Computed values

According to r²SCAN+rVV10, the reaction Ge-H* + SiH3(NiPr2) → Ge-SiH3* + HNiPr2 (ligand exchange on a hydrogen-ended surface) on Ge(100)-(2×1):H, one H per surface dimer atom (in-plane supercell area 1.28 nm²) has a length of the new Si-Ge bond in the product of 2.37 Å.

At the r²SCAN+rVV10 level, the reaction SiH3CH3(g) → SiH2CH3* + H* (dissociative adsorption; SiH2CH3 goes to the Ge atom and H to the Si atom) at two bonded surface atoms (bare Si and bare Ge) on otherwise H-terminated Si(110) (in-plane supercell area 1.25 nm²) shows a length of the new Si-Ge bond in the product of 2.39 Å and a length of the new H-Si bond in the product of 1.50 Å.